DFT-HSE06 gives H replacing O (HO) in alpha-Al2O3 (space group R-3c, #167) (charge -2, 1 unpaired electron, H relaxed off the site, like an interstitial beside a vacancy) an on-site force constant of H (softest direction) of 3.8 eV/Å², an on-site force constant of H (intermediate direction) of 7.7 eV/Å² and an on-site force constant of H (stiffest direction) of 10.9 eV/Å².